First-principles data

At the r2SCAN+rVV10 level, Ru substituting for Ti in ZrTiSe4 (P2/m) (1 in 4) shows a substitution energy E<sub>sub</sub> of 3.6 eV. At the TM level, I substituting for Te in Nb3Te (Pm-3n) (1 in 8) (remark: doubtful: it includes the strain energy of another functional's geometry) shows a substitution energy E<sub>sub</sub> of 2.0 eV. At the PBEsol level, Ir substituting for Pt (site 1 of 3) in BaPt2P3 (P21/c) (1 in 8) shows a substitution energy E<sub>sub</sub> of 0.8 eV. At the MACE-MPA-0 (machine-learned potential) level, Se<sub>O</sub> in ruthenium oxide (Pa-3, cubic) (substituted fraction x = 1/32) shows a substitution energy E<sub>sub</sub> of 3.4 eV. According to HSE06+D3(BJ), N<sub>S</sub> (site 2 of 3) in Pt<sub>4</sub>S<sub>3</sub>Se<sub>4</sub>Te (P1, triclinic) (substituted fraction x = 1/6) has a substitution energy E<sub>sub</sub> of 4.1 eV. According to r2SCAN, Nb<sub>Ta</sub> in Mo<sub>6</sub>VTa (P4/mmm, tetragonal) (substituted fraction x = 1/4) has a substitution energy E<sub>sub</sub> of 0.1 eV. At the r2SCAN level, Al substituting for Pt in YPtCuGa2 (P4/nmm) (1 in 6) shows a substitution energy E<sub>sub</sub> of 1.6 eV. According to HSE06, Fe<sub>Ni</sub> (next to 9 Ni and 3 Pt) in Ni<sub>5</sub>Pt<sub>3</sub> (C2/m, monoclinic) (substituted fraction x = 1/15) (remark: doubtful: the cells may be in different spin or electronic states, so their differences needn't come from the stated change) has a substitution energy E<sub>sub</sub> of -0.3 eV. At the MS0 level, Ta<sub>Hf</sub> in full-Heusler SnNi<sub>2</sub>Hf (substituted fraction x = 1/8) (remark: doubtful: it includes the strain energy of another functional's geometry) shows a substitution energy E<sub>sub</sub> of 1.1 eV. At the r2SCAN+D3(BJ)-ATM level, C<sub>N</sub> in Y<sub>4</sub>N<sub>3</sub> (Pm-3m, cubic) (substituted fraction x = 1/24) (remark: doubtful) shows a substitution energy E<sub>sub</sub> of 2.7 eV. At the LDA level, Ti<sub>Sn</sub> in stannite-type copper zinc tin sulfide (substituted fraction x = 1/5) (remark: doubtful: it includes the strain energy of another functional's geometry) shows a substitution energy E<sub>sub</sub> of -2.4 eV. According to HSE06, In<sub>Sn</sub> in SnCd<sub>3</sub>Se<sub>4</sub> (I-42m, tetragonal) (substituted fraction x = 1/4) has a substitution energy E<sub>sub</sub> of -0.4 eV. According to r2SCAN+rVV10, Si<sub>O</sub> (next to 1 In and 2 Ta) in wolframite indium orthotantalate (substituted fraction x = 1/16) has a substitution energy E<sub>sub</sub> of 8.2 eV. According to r2SCAN, Sc<sub>Nb</sub> in IrNb (P4/mmm, tetragonal) (substituted fraction x = 1/16) has a substitution energy E<sub>sub</sub> of -0.4 eV. According to SevenNet-l3i5 (machine-learned potential), Ru<sub>Zr</sub> in AlB2-type zirconium boride (P6/mmm, hexagonal) (substituted fraction x = 1/8) has a substitution energy E<sub>sub</sub> of 3.4 eV. At the r2SCAN level, Cl substituting for Se in Mg2Zn2SeTe3 (Pm) (1 in 4) shows a substitution energy E<sub>sub</sub> of 0.7 eV.